{"formula": "Ge(100)-(2×1), with one SH and one H on each dimer, and every SH on the same side of the row", "case": "etch step (*Ge)2(*GeH)Ge(SH) + HF(g) + HF(g) → (*Ge)(*GeH)GeF(SH) + *GeH + HF(g) (HF breaking the Ge-Ge back bond, with a second HF as the proton's relay), at a site where one Ge atom starts bonded to S at 2.26, Ge at 2.45, Ge at 2.46, Ge at 2.50 Å, 1.28 nm² cell", "xc": "r2SCAN+rVV10", "remark": "not checked against measurements", "ΔE_co-ads of the two molecules prior to reaction (negative means binding) [eV]": -1.04, "ΔE_rxn (separated reactants → separated products) [eV]": 0.43, "reaction energy ΔE = E(separated products) − E(separated reactants), best site found [eV]": 0.13, "ΔE from separated reactants to adsorbed products, prior to desorption [eV]": -0.09}
{"formula": "β-Si3N4(0001) with 6.0 NH2 and 6.0 NH per nm²", "case": "reaction N-Ti(NMe2)3* + NH3 + NH3 → N-Ti(NH2)(NMe2)2* + HNMe2 + NH3 (co-reactant's ligand exchange; following N-H* + Ti(NMe2)4 → N-Ti(NMe2)3* + HNMe2; the grafted Ti is bonded to one NH of the surface), 1.50 nm² cell", "xc": "HSE06-D3(BJ)//r2SCAN+rVV10", "remark": "not checked against measurements", "joint adsorption energy of both molecules before reaction, negative if bound [eV]": -0.62, "ΔE_rxn (separated reactants → separated products) [eV]": 0.07, "ΔE from infinitely separated reactants to infinitely separated products for the best of the sites tested [eV]": -0.07, "reaction energy ΔE_r before product desorption, referenced to the separated reactants [eV]": -0.21, "desorption energy of both gaseous products [eV]": 0.29}
{"formula": "α-quartz SiO2(10-10) with 7.6 vicinal silanols per nm²", "case": "etch step (*O)2SiF2 + HF(g) + NH3(g) → (*O)SiF3 + *OH + NH3(g) (HF breaking the Si-O back bond, with NH3 as the proton's relay; once the site has reacted with 1 HF), 1.31 nm² cell", "xc": "HSE06-D3(BJ)//r2SCAN+rVV10", "remark": "not checked against measurements; a proton is already shared or passed in the adsorbed state", "pre-reaction coadsorption energy of the two molecules (negative values indicate binding) [eV]": -1.65}